Simulation summary

Formula  System  Functional  Remark  n-type Schottky barrier shift at the top interface with respect to the stoichiometric case [eV]
shorted FeCAP made of (001)-oriented Pca21 Hf₀.₅Zr₀.₅O₂ and W(110) electrodes  8 cation planes thick, ordered alloy, bcc W strained to fit the film, single domain, polarization counted from cubic fluorite, with Ge in place of all the outermost cations at its top interface, polarized toward the top interface  r2SCAN+rVV10  not checked against measurements; an interface reacted  -0.69
ferroelectric orthorhombic (Pca2_1) Hf₀.₅Zr₀.₅O₂(111) sandwiched between short-circuited Rh(111) electrodes  6 cation planes thick, ordered alloy, fcc Rh strained to fit the film, abrupt single-domain model, polarization counted from cubic fluorite, with 1/2 F added for each outermost cation at its top interface, polarized toward the top interface  RPBE on r2SCAN+rVV10 geometries  not checked against measurements; rough, as the potential in the film isn't linear; the film became distorted at an interface  0.32